First-principles data

Compound	Space group	Method	Atomic volume [Å³ per atom]
Al5Pd	I4/mcm	PBEsol	17